Computed values

crystal, symmetry, system, theory, result
trigonal Co2NiAl3, P3m1, "(11-20) facet, 8.1 Å thick film", DFT-PBEsol, average DOS within approximately ±0.2 eV of the Fermi level 0.784 states/eV per atom; spin polarization P close to the Fermi level -44.17 %; maximum atom-resolved spin moment 1.544 Bohr magnetons
Ca3IrAl3Si2, P-62m, "(10-10) surface, 17.8 Å film", r2SCAN+rVV10, average DOS within approximately ±0.2 eV of the Fermi level 0.585 states/eV per atom